DFT results

Bi$_{2}$Hf$_{3}$ZnZr$_{3}$ (P31m, No. 157), $\mathrm{Si_{Bi}}$ defect, 1 in every 12 substituted by PET-MAD-S 1.6 (machine-learned potential) → substitution energy -0.76 eV
Mg2Hg2ZnS5 (Cm), Te substituting for S (next to 2 Hg, 1 Mg and 1 Zn), 1 in 15 by vdW-DF3-opt1 (remark: doubtful: it includes the strain energy of another functional's geometry) → substitution energy 1.01 eV
hexagonal NTa$_{2}$ (P$\bar{3}$1m, No. 162), $\mathrm{B_{N}}$ defect (site 2 of 2), 1 in every 9 substituted by r2SCAN+SOC → substitution energy 1.27 eV
Cd$_{2}$Mg$_{3}$Te$_{6}$Zn (P$\bar{4}$m2, No. 115), $\mathrm{Sb_{Te}}$ defect (site 2 of 3), 1 in every 24 substituted by r2SCAN+rVV10 (remark: doubtful: it includes the strain energy of another functional's geometry) → substitution energy 2.08 eV
O$_{4}$Sn$_{3}$ (P2$_{1}$/c, No. 14), $\mathrm{Br_{O}}$ defect (site 1 of 2), 1 in every 16 substituted by HSE06+D3(BJ) (remark: doubtful: it includes the strain energy of another functional's geometry) → substitution energy 4.24 eV
Nb$_{5}$Ta$_{2}$ (C2/m, No. 12), $\mathrm{Sn_{Nb}}$ defect (next to 9 Nb and 5 Ta), 1 in every 20 substituted by r2SCAN+SOC (remark: doubtful: it includes the strain energy of another functional's geometry) → substitution energy -0.50 eV
β-InSe, $\mathrm{Ga_{In}}$ defect, 1 in every 16 substituted by HSE06+D3(BJ) (remark: doubtful: it includes the strain energy of another functional's geometry) → substitution energy -0.03 eV
A15 Nb$_{3}$Si (Pm$\bar{3}$n, No. 223), $\mathrm{Ge_{Si}}$ defect, 1 in every 8 substituted by DFT-LDA (remark: doubtful: it includes the strain energy of another functional's geometry) → substitution energy 0.29 eV
Bi$_{2}$NaO$_{6}$Sc (R3, No. 146), $\mathrm{Sb_{Bi}}$ defect (site 1 of 2), 1 in every 8 substituted by DFT (PBEsol) → substitution energy -2.09 eV
AlB2-type B$_{2}$Zr (P6/mmm, No. 191), $\mathrm{Au_{Zr}}$ defect, 1 in every 8 substituted by OFR2 → substitution energy 6.30 eV
rhombohedral Al$_{4}$C$_{3}$, $\mathrm{Ge_{C}}$ defect (5-fold site), 1 in every 27 substituted by PBEsol+D3(BJ) (remark: doubtful: it includes the strain energy of another functional's geometry) → substitution energy 4.16 eV
TiTaRuCo (Pmmm), W substituting for Ta, 1 in 8 by WC (remark: doubtful: it includes the strain energy of another functional's geometry) → substitution energy 1.00 eV
Ir$_{4}$Zr$_{3}$ (R$\bar{3}$, No. 148), $\mathrm{Pt_{Ir}}$ defect (14-fold site), 1 in every 16 substituted by r2SCAN+rVV10 (remark: doubtful: it includes the strain energy of another functional's geometry) → substitution energy -0.63 eV
LaSc2Ga2 (I4/mmm), Nb substituting for Sc, 1 in 10 by PET-OMat-S (machine-learned potential) → substitution energy 0.70 eV
Cu$_{3}$Gd$_{3}$Sb$_{4}$ (I$\bar{4}$3d, No. 220), $\mathrm{Si_{Sb}}$ defect, 1 in every 16 substituted by DFT (PBEsol) → substitution energy 1.03 eV
MoN$_{6}$Nb$_{2}$Zr$_{3}$ (P$\bar{6}$m2, No. 187), $\mathrm{W_{Nb}}$ defect, 1 in every 8 substituted by MACE-MPA-0 (machine-learned potential) → substitution energy 1.99 eV
chalcopyrite AgGaSe$_{2}$ (I$\bar{4}$2d, No. 122), $\mathrm{Te_{Se}}$ defect, 1 in every 16 substituted by r2SCAN meta-GGA → substitution energy 0.51 eV
orthorhombic SiSe2 (Ibam), W substituting for Si, 1 in 16 by r2SCAN+D3(BJ) → substitution energy 2.45 eV
C$_{4}$Ta$_{3}$Zr (Pmmm, No. 47), $\mathrm{Hf_{Zr}}$ defect, 1 in every 4 substituted by WC (remark: doubtful: it includes the strain energy of another functional's geometry) → substitution energy -0.18 eV
Hf$_{2}$NbS$_{8}$Zr (P$\bar{3}$m1, No. 164), $\mathrm{Sb_{S}}$ defect (site 1 of 4), 1 in every 24 substituted by HSE06+D3(BJ) → substitution energy 3.52 eV
AlAu (I4/mcm, No. 140), $\mathrm{Ni_{Al}}$ defect, 1 in every 16 substituted by WC (remark: doubtful: it includes the strain energy of another functional's geometry) → substitution energy 1.62 eV
MgZrAu6 (C2/m), Ti substituting for Zr, 1 in 4 by r2SCAN meta-GGA → substitution energy 0.75 eV
GaLa (C2/c, No. 15), $\mathrm{Si_{Ga}}$ defect, 1 in every 14 substituted by HSE06 hybrid DFT (remark: doubtful: it includes the strain energy of another functional's geometry) → substitution energy -0.40 eV
B$_{2}$IrRuY (I$\bar{4}$m2, No. 119), $\mathrm{Pt_{Ru}}$ defect, 1 in every 5 substituted by r2SCAN meta-GGA → substitution energy -0.21 eV
Co$_{2}$La (P6/mmm, No. 191), $\mathrm{Ce_{La}}$ defect, 1 in every 8 substituted by optPBE-vdW (remark: doubtful: it includes the strain energy of another functional's geometry) → substitution energy 0.05 eV
AlMo$_{3}$Nb$_{3}$Pt (R3, No. 146), $\mathrm{Hg_{Al}}$ defect, 1 in every 4 substituted by DFT (PBEsol) → substitution energy 1.46 eV
F$_{6}$Rb$_{3}$Sb (R3, No. 146), $\mathrm{Hf_{Sb}}$ defect, 1 in every 4 substituted by PET-OMat-S (machine-learned potential) → substitution energy -6.00 eV
PtSb$_{2}$Zr$_{6}$ (P31m, No. 157), $\mathrm{Bi_{Sb}}$ defect, 1 in every 12 substituted by DFT (PBEsol) → substitution energy 0.91 eV
GaLa$_{5}$Te$_{8}$ (I$\bar{4}$, No. 82), $\mathrm{Ca_{La}}$ defect (site 2 of 2), 1 in every 10 substituted by DFT (PBEsol) → substitution energy 1.21 eV
N$_{6}$TiVW$_{4}$ (Pm, No. 6), $\mathrm{S_{N}}$ defect (site 4 of 6), 1 in every 12 substituted by r2SCAN+rVV10 → substitution energy 2.75 eV
Al$_{4}$GePt$_{3}$Sr$_{2}$ (P$\bar{4}$m2, No. 115), $\mathrm{Pb_{Ge}}$ defect, 1 in every 4 substituted by rev-vdW-DF2 (remark: doubtful: it includes the strain energy of another functional's geometry) → substitution energy 1.08 eV
Sr2ZnNSb (P21/m), In substituting for Zn, 1 in 8 by HSE06 hybrid DFT (remark: doubtful: it includes the strain energy of another functional's geometry) → substitution energy 1.43 eV